First-principles data

| crystal | space group | system | functional | cell volume per atom [Å3/atom] |
|---|---|---|---|---|
| zirconium platinum selenide (Zr₃PtSe₈) | P3̄m1 | at p = 6 GPa | HSE06+D3(BJ) | 20.6 |
| tungsten aluminum carbide (W₂AlC) | P6₃/mmc | - | PET-OMat-S (machine-learned potential) | 13.5 |
| barium zinc copper oxide (Ba₄ZnCuO₆) | C2/m | - | HSE | 17.3 |
| sodium lithium tin chloride (NaLiSn₂Cl₆) | R3 | - | HSE | 29.2 |